Formula & Symmetry & System & Theory & Remark & Result \\
\hline
ZrB$_{2}$(0001)/w-Al$_{0.75}$Sc$_{0.25}$N(0001)/ZrB$_{2}$(0001) junction in short circuit with B termination of both electrodes & - & 8-cation-layer monodomain film, minority cations ordered in zigzag chains, sharp interfaces, AlB$_{2}$-structure ZrB$_{2}$ electrodes strained to the film lattice & PBEsol on r2SCAN+rVV10 geometries & not checked against measurements & internal electric field along the film normal (positive along the polarization) 6.3 MV/cm \\
gaseous Ga(vinyl)2 & - & name: divinylgallium & binary-encounter-Bethe (BEB) theory on Hartree-Fock orbitals with an ωB97M-V threshold & not checked against measurements & total electron ionization cross section at 8 eV 0.151 Å²; total electron ionization cross section at 10 eV 0.507 Å²; total electron ionization cross section at 12 eV 1.41 Å²; total electron ionization cross section at 15 eV 2.98 Å²; total electron ionization cross section at 20 eV 5.69 Å²; total electron ionization cross section at 30 eV 9.52 Å² \\
organosilicate glass (SiCOH) with CH3/Si = 2/3 (Si$_{27}$C$_{18}$O$_{45}$H$_{54}$ model) & - & reaction Si-O + HF → Si-F + H-O of one molecule with one Si-O bond, host alone without the guest molecule, one representative 1.61 Å bond in a 145° Si–O–Si linkage, with 4 O ligands on the Si to be attacked and 2 Si on the leaving O & r2SCAN+rVV10 & the glass is a bond-switching model & atoms-in-molecules (AIM) charge on the Si undergoing attack 3.27 e; Bader charge on the leaving O atom -1.64 e \\
Al & Fm$\bar{3}$m, #225 & Mn_Al at the 1/2⟨110⟩ edge dislocation, b = 1/2⟨110⟩, ξ ∥ ⟨112⟩, (111) glide plane, defect repeated periodically every 9.8 Å along the line & DFT (PBEsol) & - & d$_{NN}$(Mn) in the bulk 2.75 Å; net charge on the manganese atom from Löwdin population analysis, in the bulk 0.56 e; Hirshfeld-projected atomic moment of manganese at a bulk site, away from the dislocation 1.96 μB \\
W$_{2}$N & I4$_{1}$/amd, #141 & Al$_\text{i}$ diffusion & r2SCAN meta-GGA & - & Bader charge on Al in the most stable configuration 1.63 e; μ(Al) in the lowest-energy state 0.0 μB; defect relaxation volume in the ground state 21.2 Å³; d$_{min}$(Al-W) in the lowest-energy configuration 2.29 Å; d$_{min}$(Al-N) in the lowest-energy configuration 2.70 Å \\
beta-Si3N4 & P63/m & interstitial Fe, charge +1, spin 3/2, about S6 symmetry, nucleus: Si with 4 N at 1.72 to 1.75 Å, 2.8 Å from the atom with the most spin, mean of 6 alike & HSE06 hybrid DFT & the isotropic part lacks core polarization & ²⁹Si principal hyperfine coupling constant (smallest in magnitude) 0.36 MHz; intermediate-magnitude principal value of the ²⁹Si hyperfine tensor 0.43 MHz; largest-magnitude principal value of the ²⁹Si hyperfine tensor -1.29 MHz \\
pristine Mo(110) surface & - & reaction SiCl4 → SiCl3* + Cl* (dissociative adsorption), 1.12 nm² surface cell & r2SCAN+rVV10 & this method missed its lab check on barriers & surface reaction barrier from the adsorbed reactant, E$_{act}$ 0.06 eV; transition state energy with respect to the isolated reactants -0.71 eV; overall energy barrier (largest rise from any state to a later one) 0.06 eV \\
hydrogen-free silicon oxycarbide glass with 9 atomic percent carbon (simulated as Si$_{42}$C$_{10}$O$_{64}$) & - & reaction Si-C + H2O → Si-OH + H-C of one molecule with one Si-C bond, at a 1.87 Å scissile bond chosen as representative, where the attacked silicon has 2 O and 2 C ligands and the leaving carbon binds 4 Si, its other bonds at 101°, 105° and 127° to this one & transition-state theory on r2SCAN+rVV10 & not checked against measurements; the glass is a bond-switching model; may be several orders of magnitude too high; no tunnelling or back reaction & intrinsic rate constant at 25 °C with the molecule in place at the bond (log10 of the value in s⁻¹) -23.8; common logarithm of the rate per bond in s⁻¹ at sorption equilibrium with 1 bar of gas at 25 °C -33.2 \\